Simulation summary

rev-vdW-DF2 predicts that gaseous Al(C7H9N)Cl3 (C7H9N has SMILES Cc1cncc(C)c1) (derived from a hypothetical crystal (space group P-1, 2 formula units per primitive cell) with the packing of the Ga analogue) has a lowest harmonic frequency of 1 cm^-1.

rev-vdW-DF2 gives gaseous Ru(C11H17)(C7H5F6) (C11H17 has SMILES CCc1c(C)c(C)[c-](C)c1C, C7H5F6 has SMILES C=C(C=C([CH2-])C(F)(F)F)C(F)(F)F) (corresponding to the crystal of space group P21 with a primitive cell of 2 formula units) a lowest harmonic frequency of 21 cm^-1.